Simulation summary

formula; space group; case; functional; remark; result
VMnAl; I4mm; -; LAK; doubtful: it includes the strain energy of another functional's geometry; formation enthalpy -0.04 eV per atom
TiCs2Se3; Cmcm; (010) plane strained biaxially by -1%; SG4; -; "E_strain 1.025 meV per atom; average in-plane stress (tensile positive) -0.429 GPa"